Calculated properties

## Ru in P6<sub>3</sub>/mmc, No. 194, S-F pair (S on the Ru site, F displaced off-centre within a vacant Ru site), 96-site supercell, 2.58 Å apart, on lattice sites 2.65 Å apart, sharing no host neighbours, F beside 2 Ru
DFT-r2SCAN results
shortest S-Ru interatomic distance: 2.32 Å
displacement of S from the ideal lattice site: 0.58 Å

## Na:HfO<sub>2</sub> in the antipolar Pbca phase, 6.25 cation% Na, with compensating V_O on 4.69% of O sites, stress-free, one quasi-random Hf30Na2O61 cell
HSE06 on r²SCAN+rVV10 geometries results
remark: not checked against measurements
energy referenced to the polar Pca21 structure: -8.1 meV per formula unit

## Si, complex formed by substitutional aluminum and substitutional boron, net spin 1 μB at charge -1 and 0 μB at charge -2
DD-r²SCAN results
remark: the pair isn't bound at some charges
configuration-coordinate difference ΔQ between the q = -1 and q = -2 equilibrium geometries: 0.92 amu^½ Å
peak atomic displacement for the -1/-2 charge-state pair: 0.10 Å

## polar Pca2₁ phase of HfO<sub>2</sub> with 6.25 cat.% Tb and compensating vacancies on 1.56% of O sites, stress-free, one quasi-random Hf30Tb2O63 cell, uniform polarization reversal through the tetragonal structure
DFT-PBEsol results
remark: the same calculation in r2SCAN+rVV10 missed its lab check; the tetragonal structure is distorted; real films switch at far lower fields
forward intrinsic coercive field (maximum-slope estimate from the switching path): 15.5 MV/cm
intrinsic coercive field for backward switching, from the steepest slope of the energy path: 11.6 MV/cm

## Co segregant at the O-terminated Cu(111)/α-Al<sub>2</sub>O<sub>3</sub>(0001) coincidence interface, substituting on the most compressed Cu site, one solute atom per 0.72 nm², matched at 13:4 surface cells, rotated by 13.9°, Al2O3 strained by -4.2% and -4.2%
DFT-r2SCAN results
remark: not checked against measurements; an idealized interface, with no sites tried inside the Al2O3; the host has moments that may be an artifact
E<sub>seg</sub> vs. substitutional solute in bulk Cu (E<sub>seg</sub> < 0: segregation favored): -1.31 eV

## substitutional Ge on the Ti site 1.0 Å below the Si-terminated C49-TiSi<sub>2</sub>(021) surface, axes a < c < b, Ge relaxes off the site
BEEF-vdW on rescaled rev-vdW-DF2 geometries results
remark: the same calculation in rev-vdW-DF2 missed its lab check on pure metals; the real surface would probably be partly covered by its own adatoms; metastable, as the impurity lies lower away from the site
E<sub>sub</sub> (Ge replacing Ti, solid Ge and Ti as references): 2.55 eV

## InAlP2 (P-4m2) with S on 3.12% of the P sites (6.8×10²⁰ cm⁻³), ordered alloy, periodic array of neutral dopants, at the undoped r2SCAN lattice
DFT-r2SCAN results
remark: not checked against measurements; rough, as the carriers share unlike valleys
mean stress-free linear lattice strain: -0.016 %
relative change in lattice parameter c on relaxing the cell: 0.310 %
linear strain transverse to c on releasing the cell constraint: -0.179 %
fractional lattice constant change divided by dopant number density: -0.24 Å³
calculated band gap change due to dopant-induced lattice strain alone: -0.018 eV

## gas-phase dissociative electron attachment e⁻ + SePhCl → SeCl⁻ + Ph
PBE0-D3(BJ)//ωB97X-D3(BJ) results
remark: not checked against measurements
thermochemical onset at 0 K: 0.73 eV

## gaseous InH2(NHtBu), name: (tert-butylamido)dihydridoindium
G0W0@ωB97X-D3(BJ)//ωB97X-D3(BJ) results
remark: not checked against measurements
electron binding energy of occupied level 8, numbered downward from the highest with degenerate levels taken together: 14.5 eV
electron binding energy of occupied level 9, numbered downward from the highest with degenerate levels taken together: 15.3 eV
electron binding energy of occupied level 10, numbered downward from the highest with degenerate levels taken together: 15.9 eV
electron binding energy of occupied level 11, numbered downward from the highest with degenerate levels taken together: 18.2 eV
electron binding energy of occupied level 12, numbered downward from the highest with degenerate levels taken together: 22.3 eV
electron binding energy of occupied level 13, numbered downward from the highest with degenerate levels taken together: 23.2 eV

## ZnInGaO<sub>4</sub> in R3m, No. 160, interstitial titanium, in the growth that favours it most, with chemical potentials relative to the elements of -3.92 eV for Ti
r²SCAN with HSE06 band edges results
remark: a lower state may be missing; an unsure finite-size correction; the guest may have taken a host atom's site; not checked against measurements
defect formation energy at the valence band maximum (q = +4): -7.08 eV

## alpha-Al<sub>2</sub>O<sub>3</sub>, complex formed by a gallium dopant on an aluminum site and a nitrogen dopant on an oxygen site, charge +2, C1 symmetry, atom: the defect's N, with 1 O and 3 Al as neighbours
HSE06 at r²SCAN's lattice results
ω<sub>E</sub> (stiffest axis, all other atoms clamped): 732 cm^-1

## the reaction SiH4* + Cl* → SiH3* + HCl* on Ni-terminated δ-Ni2Si(100) (axes b < a < c) precovered with 5.7 Cl per nm², 1.05 nm² cell
rev-vdW-DF2 results
remark: this method missed its lab check on clean surfaces' barriers; an adsorbed state may be short-lived; the barrier may be too high, as the path starts above the reactants' lowest state
E<sub>a</sub> of the reverse step, with the products adsorbed apart as the reference: 1.26 eV

## aqueous oxidation of the Ge-H bond of Ge(GeH<sub>3</sub>)<sub>3</sub>-H (a germanium cluster model) by H<sub>2</sub>O<sub>2</sub> with HF, 3 further explicit waters, etchant at 1 mol/L, its parts already together, one-step oxidation
r²SCAN-D4/SMD//B3LYP-D4 results
remark: this method missed its lab check; the change with temperature is unreliable; B3LYP-D4 and ωB97M-V disagree, so the saddle may be misplaced; ωB97M-V's barriers for Ge and SiGe are far above those from measured etch rates
log₁₀(k<sub>TST</sub>/s⁻¹) per bond (80 °C, [preassociated etchant] = 1 M): 0.5

## gaseous GeCl2(OH), name: dichloro(hydroxo)germanium
binary-encounter-Bethe (BEB) theory on Hartree-Fock orbitals with an ωB97M-V threshold results
remark: this method missed its lab check
maximum total electron-impact ionization cross section: 10.5 Å²

## hydroxylated (-111) surface of monoclinic HfO<sub>2</sub> with 2.3 terminal and 2.3 bridging OH groups per nm², surface Hf atom (bonded to 6 O, and to F of the adsorbate; 1.8 Å below the adsorbate-free surface's top heavy atom; one of 2 alike) beside intact adsorbed TiF4, coverage 0.76 per nm²
HSE06 ΔSCF on r²SCAN+rVV10 geometries results
remark: its lab check passed, but had no case like this; less sure for a transition metal in a compound
binding energy offset of the hafnium 4f7/2 photoemission peak from the substrate's own peak: 0.22 eV

## zinc-blende InP in F-43m, Nb on In's site, in its lowest form at each charge
DD-r²SCAN results
Ω<sub>rel</sub> for q = +1 with E<sub>F</sub> at the valence-band maximum: -2.3 Å³
V<sub>rel</sub> (q = +1, E<sub>F</sub> = CBM): 11.8 Å³
lowest (most negative or least positive) strain derivative of the formation energy among defect orientations, (001) biaxial tension, charge state +1, Fermi level at the valence band maximum: 3 meV/%
biaxial strain coefficient of the defect formation energy ((001) plane, tensile positive), highest value over all orientations, charge state +1, Fermi energy at the valence-band edge: 22 meV/%
strain derivative of the defect formation energy for uniaxial stress along [110] (tensile strain positive), charge state +1, E<sub>F</sub> at the VBM, minimum over defect orientations: 1 meV/%
max. dE_f/dε over orientations (uniaxial stress ∥ [110], tensile ε > 0, q = +1, E<sub>F</sub> = E<sub>VBM</sub>): 11 meV/%

## clean GaN(10-10), F atom (bonded to C; F-C 1.36 Å; one of 2 alike) of intact adsorbed hexafluorobutadiene, coverage 1.01 per nm²
HSE06 ΔSCF on r²SCAN+rVV10 geometries results
remark: not checked against measurements
shift in F 1s binding energy relative to F–C in gaseous C<sub>4</sub>F<sub>6</sub> at 1.35 Å bond length: -3.24 eV

## ordered Mg<sub>0.75</sub>Cd<sub>0.25</sub>Te in P-43m, No. 215, indium dopant on a magnesium site, an ordered alloy
DFT-HSE06 results
remark: a charge may not be stable; this method missed its lab check on levels
ZPL energy for hole capture by the 0 charge state: 2.26 eV
relaxation energy for hole capture in charge state 0: 0.47 eV
average phonon energy for hole capture in charge state 0: 18 meV
S (Huang–Rhys, lower bound) for h⁺ capture at q = 0: 26.5
classical hole capture barrier from the configuration coordinate diagram (initial charge 0): 1.72 eV
peak emission energy E<sub>em</sub> for hole capture at charge 0 (if radiative): 1.79 eV

## amorphous In-Ga-Zn oxide (In:Ga:Zn = 4:1:1), In atom (bonded to 4 O; to 5 O without the defect; 2.69 Å from the defect) at an O vacancy holding one H (charge +1; as H on metal; the missing O was bonded to 2 In, 1 Ga and 1 Zn; nearest metals Ga at 1.9 Å, In at 2.3 Å, Zn at 2.5 Å, In at 2.7 Å and In at 3.9 Å)
DFT-r2SCAN results
remark: not checked against measurements; a learned potential made the glass; without the cell's charged background, about 0.2 eV higher per unit of positive charge; with the core hole its sign may differ
initial-state In 1s core-level shift (CLS) from the mean In binding energy in the defect-free film: 0.62 eV
In 1s binding energy shift in the initial-state approximation, relative to the same atom without the defect: 0.26 eV

## polar Pca2₁ phase of ZrO<sub>2</sub> with 6.25 cat.% Sr and compensating vacancies on 3.12% of O sites, (001) film at 0% biaxial strain, one quasi-random Zr30Sr2O62 cell, lowest unconstrained path found for polarization reversal in 32 formula units
r²SCAN+rVV10 results
transition-state cell volume normalized per cation site: 34.25 Å³
calculated electronic band gap (at the transition state): 4.07 eV

## α-cristobalite SiO2(101) with 2.4 OSiMe3 and 2.4 OH per nm², C atom (in C2H2; bonded to H and C, and to Si of the surface) of reacted C2H2 (turned into C3H5 (with CH3 from the slab, on Si)), coverage 0.61 per nm²
HSE06 ΔSCF on r²SCAN+rVV10 geometries results
remark: its lab check passed, but had no case like this; one of several forms of this termination; other products may be lower
C 1s binding energy (referenced to the vacuum level of the adsorbate-free surface, calibrated to one measured line): 288.41 eV

## tetragonal (P42/nmc) HfO2 with Mg on 3.12% of the cation sites and Nb on 6.25% of the cation sites, stress-free, one quasi-random Hf29Nb2MgO64 cell
r²SCAN+rVV10 results
remark: the cell is held, and may deform if free
mean BEC of Nb: 6.07 e
mean BEC of Hf: 5.28 e
mean BEC of Mg: 2.29 e
mean BEC of O: -2.62 e

## an extra Co atom in amorphous Nb2O5, charge +1, Fermi level at mid-gap, mean over cells' lowest sites
DFT-r2SCAN results
remark: not checked against measurements; a learned potential made the glass; an electronic state is unsure
dissolution energy relative to bulk Co: -0.58 eV
solution energy relative to an isolated Co atom: -5.21 eV

## bare (10-10) β-Si<sub>3</sub>N<sub>4</sub>, Si atom (bonded to 2 H and 2 Cl) of intact adsorbed SiH2Cl2, coverage 0.76 per nm²
r²SCAN on r²SCAN+rVV10 geometries results
remark: at best metastable, as a reacted form is lower
Bader charge on Si in the ground state: 2.62 e
Bader charge on Si in the core-hole state, including the charge of the hole: 1.70 e
screening electrons gained by the adsorbate with the core hole (Bader count, which overstates charge transfer): 0.30

## Al(N(CH3)2)F2 adsorbed on Al-terminated Ni2Al3(10-11)
r²SCAN+rVV10//rev-vdW-DF2 results
remark: the same calculation in rev-vdW-DF2 missed its lab check on binding energies
ΔG of adsorption at 200 °C and a pressure of 10 Pa, harmonic adsorbate model: -1.71 eV
ΔG of adsorption at 300 °C and a pressure of 10 Pa, harmonic adsorbate model: -1.42 eV
ΔG of adsorption at 400 °C and a pressure of 10 Pa, harmonic adsorbate model: -1.14 eV

## [Ge(OH)<sub>6</sub>]²⁻(aq) + C<sub>3</sub>H<sub>6</sub>O<sub>3</sub>(aq) ⇌ [Ge(C<sub>3</sub>H<sub>4</sub>O<sub>3</sub>)(OH)<sub>4</sub>]²⁻(aq) + 2 H<sub>2</sub>O, ligand, in any protonation state: L-lactate
ωB97M-V/SMD//B3LYP-D4 with no outer waters results
remark: not checked against measurements, and ωB97M-V/SMD's mean absolute error on binding constants is 9.3 log units
common logarithm of the reaction equilibrium constant at 25 °C: 14.7
Δ<sub>r</sub>G° at 25 °C: -84.1 kJ mol⁻¹

## Ge on Nb's site in amorphous Ni60Nb40, mean over sites
RPBE on r²SCAN geometries results
remark: not checked against measurements; a learned potential made the glass; only 2 sites gave a value
E<sub>sub</sub> (vs. bulk Ge and bulk Nb): -0.12 eV

## zircon-type HfSiO<sub>4</sub>, interstitial cobalt (Co<sub>i</sub>) diffusion, path: the lowest for long-range travel along one line, charge 0
DFT-r2SCAN results
remark: a rival form or path lies close; not checked against measurements
volume of migration, defined as +∂E<sub>m</sub>/∂p: 0.8 Å³

## P63mc GaN containing 1.2×10²¹ cm⁻³ of Mn_Ga substitutional defects (2.78% of Ga sites), periodic array of neutral dopants, at the undoped r2SCAN lattice, site symmetry 3m, no spin-orbit coupling
DFT-r2SCAN results
remark: not checked against measurements
Mn character at the bottom of the conduction band: 0.5 %
spin splitting at the bottom of the conduction band (E<sub>minority</sub> − E<sub>majority</sub>): 0.021 eV

## clean AlN(10-10), C atom (in C2H6N; bonded to 3 H and N; C-N 1.46 Å) of reacted W(NtBu)2(NMe2)2 (split into C10H24N3W (on Al and N) and C2H6N (on Al)), coverage 0.59 per nm²
r²SCAN ΔSCF on r²SCAN+rVV10 geometries results
remark: its lab check passed, but had no case like this; other products may be lower
C 1s binding energy (referenced to the vacuum level of the adsorbate-free surface, calibrated to one measured line): 289.82 eV

## Ge(111) whose top-layer Ge atoms each carry one Br, etch step (*Ge)3GeBr + NH3(g) → (*Ge)3Ge(NH2) + HBr(g) (NH3 replacing Br), 1.25 nm² cell
HSE06-D3(BJ)//r²SCAN+rVV10 with a ωB97M-V cluster correction results
remark: r2SCAN+rVV10 missed its lab check on barriers; a higher saddle may lie on the way; other bonds change too
E<sub>a</sub> from the adsorbed state: 1.07 eV
TS energy relative to separated reactants: 0.93 eV
reverse barrier from the adsorbed products: 0.37 eV
max_(i<j) (E<sub>j</sub> − E<sub>i</sub>) along the reaction path, including desorption: 1.07 eV

## cleavage of the Hf–O bond by aqueous OH⁻ in the Hf(OH)<sub>3</sub>-OHf(OH)<sub>3</sub> cluster model of HfO<sub>2</sub>, 6 further explicit waters, etchant at 1 mol/L, hydrolysis
ωB97M-V/C-PCM//B3LYP-D4 results
remark: this method missed its lab check; includes the metal's uptake of water; the metal may hold too few waters; forms with a further bridge, which can be much lower, were left out
free energy of the pre-reaction complex with respect to the isolated reactants at 25 °C: -209.2 kJ mol⁻¹
G(TS) − ΣG(isolated reactants) for Hf–O bond cleavage at 25 °C: -167.3 kJ mol⁻¹
ΔG of the product complex vs. separated reactants (25 °C): -190.6 kJ mol⁻¹